Calculated properties

At the r2SCAN level, the complex formed by a N interstitial defect and substitutional Bi in Si (charge 0, Cs symmetry, local vibrational mode: the 2nd highest of 3) shows a kinetic energy distribution (KED) fraction for the N atom in the defect of 0.65, a fractional contribution to the mode kinetic energy from a Si neighbour 1.74 Å away from the N of the defect of 0.23, a fractional contribution to the mode kinetic energy from a Si neighbour 1.76 Å away from the N of the defect of 0.07, a fractional contribution to the mode kinetic energy from a Si neighbour 1.71 Å away from the N of the defect of 0.04 and an angle between ⟨111⟩ and the displacement of the defect N atom of 26 °.
According to r2SCAN, the complex formed by a Mg-on-Si substitution and a B-on-Si substitution in quartz (SiO2) [#154] (charge 0, C1 symmetry, local vibrational mode: the 2nd highest of 4) has a kinetic energy distribution (KED) fraction for the B atom in the defect of 0.50, a mode kinetic energy fraction on O at 1.36 Å from the defect B atom (higher value of 2 such neighbors) of 0.16, a fraction of the mode's kinetic energy on one O atom 1.38 Å from the defect B atom of 0.11, a fraction of the mode's kinetic energy on an O atom 1.36 Å from the defect's B (smaller fraction of 2 such atoms) of 0.11 and a vibration angle of the defect's B atom with respect to the c-axis of 66 °.
At the r2SCAN level, a native C interstitial in 4H-SiC (4H polytype, charge -2, C1 symmetry, local vibrational mode: the highest of 2, an asymmetric C-C-Si stretch) shows a kinetic energy distribution (KED) fraction for the C atom in the defect of 0.65, a squared amplitude of the mode's normalized mass-weighted eigenvector on one C atom 1.47 Å from the defect's C of 0.28, a fractional contribution to the mode kinetic energy from a Si neighbour 1.70 Å away from the C of the defect of 0.05 and a vibration angle of the defect's C atom with respect to the c-axis of 67 °.
At the r2SCAN level, S on O's site next to interstitial H in monoclinic HfO2 [P21/c] (charge +1, at a 3-fold site of O, C1 symmetry, local vibrational mode: the 2nd highest of 2, a bend or wag of H across its bond to O) shows a kinetic energy distribution (KED) fraction for the H atom in the defect of 0.86 and a fraction of the mode's kinetic energy on one O atom 0.97 Å from the defect H atom of 0.08.